DFT results

With HSE06, we obtain for the orthorhombic Au3SbBi2(100) surface (No. 63) (film 13.6 angstroms in thickness) (remark: doubtful: it includes the strain energy of another functional's geometry) a surface energy of 0.52 J/m2.

Calculations on the monoclinic Mg2GaAl2(100) surface (No. 10) (film 13.0 angstroms in thickness) with rMS-RPBEl (remark: doubtful: it includes the strain energy of another functional's geometry) yield a surface energy of 0.82 J/m2.

With r²SCAN, we obtain for the orthorhombic FeGaGe(010) surface (No. 70) (film 6.4 angstroms in thickness) a surface energy of 1.07 J/m2.

With r²SCAN, we obtain for the tetragonal VO(001) surface (No. 129) (film 4.5 angstroms in thickness) a surface energy of 0.50 J/m2.

Calculations on the (010) surface of ZnSnPSb (Cc) (12.7 Å film) with r2SCAN+SOC (remark: doubtful: it includes the strain energy of another functional's geometry) yield a surface energy of 0.62 J/m2.

With r²SCAN, we obtain for the tetragonal WMoCr(100) surface (No. 129) (film 7.6 angstroms in thickness) a surface energy of 3.63 J/m2.

With PET-OMat-S (machine-learned potential), we obtain for the tetragonal Sr4Ag(101) surface (No. 87) (film 11.2 angstroms in thickness) a surface energy of 0.38 J/m2.

Calculations on the tetragonal Ir3Co4Pt(110) surface (No. 99) (film 7.5 angstroms in thickness) with r²SCAN yield a surface energy of 2.53 J/m2.